Computed values

ScNiRuAl (F-43m) by DFT (r2SCAN) => number of electrons in occupied 3d states per Sc atom 1.9, barycentre of the filled part of the Sc 3d band referenced to the Fermi energy -2.62 eV, number of electrons in occupied 3d states per Ni atom 8.8, barycentre of the filled part of the Ni 3d band referenced to the Fermi energy -2.33 eV, number of electrons in occupied 4d states per Ru atom 7.6, barycentre of the filled part of the Ru 4d band referenced to the Fermi energy -2.32 eV
copper oxychloride (Pnma, no. 62) by r2SCAN+U => ΔE_hull 0.0 meV atom⁻¹, volumetric mass density 3.76 g/cm3; vs experimental value: density = 3.77 g/cm³ (atacamite, specific gravity)
Cs2WBr4F2 (C2/m) by r2SCAN+U+rVV10 => m* of holes at 5° from the a-axis 4.6 m_0, hole effective mass along the b axis 12 m_0, hole effective mass at 5 degrees from the direction perpendicular to the ab plane 46 m_0
intermetallic VPd3Pt2 (Cmmm, no. 65) by r2SCAN with spin–orbit coupling => magnetic anisotropy constant K 2.26 MJ/m³, E_MAE 1.2 meV per magnetic atom, spin magnetization 0.18 T
intermetallic Ca2Zn2Sn (Cmmm, no. 65) by DFT (r2SCAN) => mean atoms-in-molecules (AIM) basin volume for Ca 14.8 Å^3, mean atoms-in-molecules (AIM) basin volume for Zn 24.1 Å^3, mean atoms-in-molecules (AIM) basin volume for Sn 40.2 Å^3
EuCu(CO3)2 (C2/c) by r2SCAN+U => total magnetic moment per atom 0.60 Bohr magnetons per atom
K3OCl (Pnma, no. 62) by r2SCAN+rVV10 shifted to the HSE06 gap => refractive index at 589 nm for light polarized along a 1.67, refractive index at 589 nm for light polarized along b 1.66, refractive index along the c axis at 589 nm 1.66
Nb2NiSe2S4 (C2/m, no. 12) by r2SCAN+rVV10 => nickel electric field gradient (Vzz) -8.45 ×10²¹ V/m², nickel electric field gradient (EFG) asymmetry parameter 0.24, magnitude of CQ(Ni) 33.1 MHz, highest nuclear quadrupole resonance frequency of nickel 16.7 MHz, niobium electric field gradient (Vzz) 4.11 ×10²¹ V/m², niobium electric field gradient (EFG) asymmetry parameter 0.93
C14H8AgN3O3 (P-1, no. 2) by r2SCAN+rVV10 shifted to the HSE06 gap => refractive index n at 50° from [010] (λ = 589 nm) 1.74, n(589 nm) at 45° from c 2.17, n(589 nm) at 48° from c 2.44
BaPtAuBi2 (P21/m) by r2SCAN+rVV10 => mean atoms-in-molecules (AIM) basin volume for Ba 27.2 Å^3, mean atoms-in-molecules (AIM) basin volume for Pt 27.5 Å^3, mean atoms-in-molecules (AIM) basin volume for Au 26.4 Å^3, mean atoms-in-molecules (AIM) basin volume for Bi 27.0 Å^3
lithium copper hafnium selenide (Li3CuHf2Se6) (C2/m, no. 12) by r2SCAN with spin–orbit coupling => valence-band spin splitting Δv 0.00 meV, valence-band linear Rashba/Dresselhaus spin-splitting coefficient 0.00 eV Å, magnitude of the conduction-band spin splitting 0.00 meV, conduction-band spin-splitting constant α 0.00 eV Å
HfTi2Ni4As4 (Pm) by DFT (r2SCAN) => G 70.8 GPa, elastic modulus (E) 184 GPa, Poisson's ratio ν 0.30, volumetric mass density 8.15 g/cm3, incompressibility K 151 GPa, universal anisotropic index 0.09